Within PBE0-D3(BJ) on r²SCAN+rVV10 geometries, the reaction Si-C + CH3OH → Si-OCH3 + H-C of one molecule with one Si-C bond in amorphous SiCN:H with a hydrogen content of 39 at.% (simulation cell Si36N22C28H54) (at one 1.89 Å bond picked for a low product, with the attacked Si bonded to 1 H, 1 N and 2 C, and the leaving C to 1 H and 3 Si at angles of 90°, 110° and 146° to the bond) (remark: the same calculation in r2SCAN+rVV10 missed its lab check on reaction energies; the glass is a bond-switching model) is found to have a reaction energy (from the free gas and the empty glass, negative if favourable) of -2.13 eV.
the reaction SiO* → O* + Si* on Si-terminated TaSi2(10-12) was studied in RPBE//rev-vdW-DF2 (remark: not checked against measurements; the surface itself rearranges), where its reaction energy (each species adsorbed separately) equals -0.47 eV.